HSE12 predicts that Co4FePtNi12 (space group P-1) (+2% uniaxial strain along [100]) has a magnetization M of 1.22 Bohr magnetons per atom.
r2SCAN predicts that Zr2Ti2Cr3N7 (space group R3m) has a magnetization M of 0.51 Bohr magnetons per atom.
WC predicts that dibarium ferrite (space group P4/mmm, tetragonal) (remark: not the ground state) has a magnetization M of 0.89 Bohr magnetons per atom.
SOGGA11 predicts that hexagonal gadolinium oxide (space group P-3m1, trigonal) has a magnetization M of 2.80 Bohr magnetons per atom.
PBEsol gives CuMnO2 (space group P-1, triclinic) (-0.5% [100] uniaxial strain) a magnetization M of 0.00 Bohr magnetons per atom.
HSE12s gives RbAmO2F2 (space group R-3m, rhombohedral) a magnetization M of 0.67 Bohr magnetons per atom.
TM gives VPt2Se6 (space group P-3m1, trigonal) (constrained to the VPt2S6 lattice) a magnetization M of 0.14 Bohr magnetons per atom.
HSEsol gives barium iron niobate (space group P4/mmm, tetragonal) (P4/mmm before relaxation) a magnetization M of 0.50 Bohr magnetons per atom.
rev-vdW-DF2 predicts that Fe3Au2 (space group P4/mmm, tetragonal) has a magnetization M of 1.61 Bohr magnetons per atom.
HSEsol predicts that TaVAu4Ni2 (space group C222, orthorhombic) has a magnetization M of 0.46 Bohr magnetons per atom.
rev-vdW-DF2 predicts that Cr2NiAu (space group P4/mmm) (+1.2% uniaxial strain along [110]) has a magnetization M of 0.00 Bohr magnetons per atom.
PBEsol gives Sc2CrPd9 (space group P4/mmm, tetragonal) a magnetization M of 0.18 Bohr magnetons per atom.
HSE06 gives Ni3Fe (space group Pmmn) (-3% biaxial strain in the (001) plane) a magnetization M of 1.35 Bohr magnetons per atom. When unstrained Ni3Fe (Cu3Au type, Pm-3m) is measured, the saturation moment per atom is 1.2 μB (ordered, approximate).
r2SCAN predicts that Sc2Ru3Co (space group R-3m, rhombohedral) (+1% [0001] uniaxial strain) has a magnetization M of 0.15 Bohr magnetons per atom.
PBEsol+SOC predicts that CoNiAgCu (space group Pmm2, orthorhombic) has a magnetization M of 0.53 Bohr magnetons per atom.
PBEsol predicts that Co3Pt2Fe3 (space group R-3m, rhombohedral) has a magnetization M of 1.80 Bohr magnetons per atom.
PBEsol gives Sr2UNiO6 (space group Fm-3m, cubic) a magnetization M of 0.20 Bohr magnetons per atom.
r2SCAN+rVV10 gives sodium hexafluoroiridate(IV) (space group P-31m, trigonal) (at 2.5 GPa) a magnetization M of 0.11 Bohr magnetons per atom.
LDA predicts that CsRbMgCrH6 (space group P3m1, trigonal) (ferromagnetic order) has a magnetization M of 0.20 Bohr magnetons per atom.
r2SCAN gives Ag2Cr3NbS8 (space group R-3m, rhombohedral) (parallel spins) a magnetization M of 0.64 Bohr magnetons per atom.
rVV10 predicts that SiMnSe4 (space group C2/m, monoclinic) (constrained to the TiMnSe4 lattice) has a magnetization M of 0.48 Bohr magnetons per atom.
LDA+U predicts that VNbO4 (space group Cmm2, orthorhombic) (up-up-down magnetic order) has a magnetization M of 0.11 Bohr magnetons per atom.
PBEsol predicts that Sc2MnCo3 (space group Cmmm) has a magnetization M of 0.75 Bohr magnetons per atom.
r2SCAN gives TiPt2Al4 (space group R-3m) (+1.5% biaxial strain in the (11-20) plane) a magnetization M of 0.13 Bohr magnetons per atom.